Q: What does LAK give for tetragonal barium ruthenium niobium oxide (Ba2RuNbO6) (P4/mmm) (+3% uniaxial strain along [110], other dimensions held)?
A: The density of states within about 0.2 eV of the Fermi level is 0.216 states/eV per atom, the spin polarisation near the Fermi level is -81.53 % and the largest spin moment on one atom is 0.834 μB.